DFT results

| compound | space group | functional | remark | result |
|---|---|---|---|---|
| Pt2YLaSi2 | P-3m1 | r²SCAN | metallic, and in good metals electrons carry most of the heat | bulk over shear modulus 2.82; longitudinal sound speed 4.42 km/s; transverse sound speed 2.17 km/s; mean sound speed 2.43 km/s; Debye temperature 262 K; minimum lattice thermal conductivity 0.64 W/(m K) |
| K2AgCr2O8·2H2O | P-1 | r²SCAN | - | energy above hull 9 meV/atom; cohesive energy 4.12 eV/atom; density 3.09 g/cm³ |
| Na4PoSe | P4/mmm | HSE06 | - | theoretical least direct gap 2.17 eV; theoretical band gap with spin-orbit coupling 1.51 eV; theoretical least direct gap with spin-orbit coupling 1.51 eV |
| ZnCu3La3 | Cmcm | r²SCAN | - | energy of formation -0.20 eV per atom |
| InCuP2Se6 | P-31c | r2SCAN+rVV10 | - | distance to the next valence band 0.00 eV |
| Ca4GeP4 | P42/nmc | r²SCAN | - | electron density of states mass 0.55 m_e; effective density of conduction states at 300 K 1e+19 per cm³; distance to the next conduction band 0.66 eV; hole mass 1.0 m_e; hole density of states mass 2.0 m_e; effective density of valence states at 300 K 7.2e+19 per cm³ |
| Zr3Li14K2O14 | Immm | r²SCAN | - | energy of formation -2.49 eV per atom |
| Ca2IrBiN | P4/mmm | r²SCAN | - | volume 21.9 Å³ per atom |
| Y4ZnGa3 | P4/mmm | r²SCAN | - | reflectance (450 nm) 60 %; reflectance (550 nm) 60 %; reflectance (633 nm) 60 %; reflectance (650 nm) 60 % |
| In5LaCa4 | P4/mmm | r²SCAN | - | bulk modulus 40 GPa |
| Ir5CrV4 | P4/mmm | r²SCAN | - | energy of formation -0.49 eV per atom |
| Sc4C2SbS | P-6m2 | r²SCAN | - | unscreened plasma energy of free electrons 3.36 eV; least unscreened plasma energy over polarisations 0.73 eV; lowest plasmon 10.08 eV; sunlight absorbed by an opaque piece 54 %; daylight through a 10 nm film 35 %; width of hyperbolic range 0.02 eV |
| AuPd2La2 | Cmmm | r²SCAN | - | wavelength (dip in reflectance) 490 nm; reflectance (dip in reflectance) 37 % |
| K2LiNiCl6 | R-3m | r2SCAN+U | - | net moment 0.10 μB per atom |
| orthorhombic PbCsBr3 | Pnma | r2SCAN+rVV10 shifted to the HSE06 gap | - | refractive index at 589 nm (along a) 2.18; refractive index at 589 nm (along b) 2.21; refractive index at 589 nm (along c) 2.15 |
| RhNi3Hf4 | Pmm2 | r²SCAN | - | bulk modulus 165 GPa |